DFT results

DFT-r2SCAN run on Ru₂Al₃ (I4/mmm, no. 139), -1.5% biaxial strain in the (110) plane (remark: without LO-TO splitting) finished: maximum zone-center phonon frequency (no LO-TO splitting) = 435 cm⁻¹
PET-MAD-S 1.6 (machine-learned potential) run on MgGeN₂ (R3̄m, no. 166) (remark: without LO-TO splitting) finished: maximum zone-center phonon frequency (no LO-TO splitting) = 986 cm⁻¹